crystal & symmetry & method & orientationally averaged electronic relative permittivity ε$_{r}$,∞ & isotropically averaged refractive index n(λ → ∞) & refractive index difference n$_{e}$ − n$_{o}$ \\
\hline
K$_{6}$Au$_{2}$SeS$_{3}$ & No. 146 & PBEsol & 3.663 & 1.914 & 0.364 \\